Calculated properties

With r2SCAN+rVV10, we obtain for a single Ru adatom on 3% biaxially tensile-strained Ir(111) (remark: this method missed its lab check on metal adatoms; the program warned about an electronic state; functionals disagree on its spin) an adatom adsorption energy, E_ads = E(slab+atom) − E(slab) − E(atom) of -5.385 eV.
With r2SCAN+rVV10, we obtain for a single Au adatom on Au(111) under 1.5% of biaxial tension (remark: this method missed its lab check on metal adatoms) an adatom adsorption energy, E_ads = E(slab+atom) − E(slab) − E(atom) of -3.108 eV.
Calculations on a single Co adatom on Co(0001) under 3% of biaxial compression with RPBE (remark: the same calculation in r2SCAN+rVV10 missed its lab check on metal adatoms) yield an adatom adsorption energy, E_ads = E(slab+atom) − E(slab) − E(atom) of -3.277 eV.
Calculations on one adsorbed N atom on an Fe(100) substrate with r2SCAN+rVV10 (remark: not checked against measurements) yield an adatom adsorption energy, E_ads = E(slab+atom) − E(slab) − E(atom) of -6.356 eV.
Calculations on a single Ru adatom on the Ta(110) surface alloy with 25 at.% Zn in the outermost layer with DFT (PBEsol) (remark: the same calculation in r2SCAN+rVV10 missed its lab check on metal adatoms; the added element's arrangement is assumed) yield an adatom adsorption energy, E_ads = E(slab+atom) − E(slab) − E(atom) of -7.494 eV.
Calculations on a single Rh adatom on two layers of pseudomorphic Ir on Rh(111) with RPBE (remark: the same calculation in r2SCAN+rVV10 missed its lab check on metal adatoms; the added element's arrangement is assumed) yield an adatom adsorption energy, E_ads = E(slab+atom) − E(slab) − E(atom) of -4.063 eV.
With RPBE, we obtain for a single Cu adatom on two layers of pseudomorphic Rh on Cu(111) (remark: the same calculation in r2SCAN+rVV10 missed its lab check on metal adatoms; the adatom is partly embedded, or the surface buckles under it; probably depends on the cell's size; the added element's arrangement is assumed) an adatom adsorption energy, E_ads = E(slab+atom) − E(slab) − E(atom) of -2.601 eV.
Calculations on a single Mo adatom on monolayer MoS2 under 1.5% of biaxial tension with DFT (PBEsol) (remark: the same calculation in r2SCAN+rVV10 missed its lab check on metal adatoms; the adatom is metastable, as it's lower once it enters or rearranges the surface) yield an adatom adsorption energy, E_ads = E(slab+atom) − E(slab) − E(atom) of -2.076 eV.
Calculations on one adsorbed S atom on an Mo(110) substrate with RPBE (remark: not checked against measurements) yield an adatom adsorption energy, E_ads = E(slab+atom) − E(slab) − E(atom) of -5.739 eV.
Calculations on N/TiN(111) (Ti-terminated, clean), single adatom with rev-vdW-DF2 (remark: not checked against measurements) yield an adatom adsorption energy, E_ads = E(slab+atom) − E(slab) − E(atom) of -7.927 eV.
With RPBE, we obtain for a single Co adatom on Ru(0001) (remark: the same calculation in r2SCAN+rVV10 missed its lab check on metal adatoms) an adatom adsorption energy, E_ads = E(slab+atom) − E(slab) − E(atom) of -3.540 eV.
With HSE06+D3(BJ)//r2SCAN+rVV10, we obtain for a single arsenic adatom on a bare InAs(110) surface (remark: not checked against measurements) an adatom adsorption energy, E_ads = E(slab+atom) − E(slab) − E(atom) of -1.969 eV.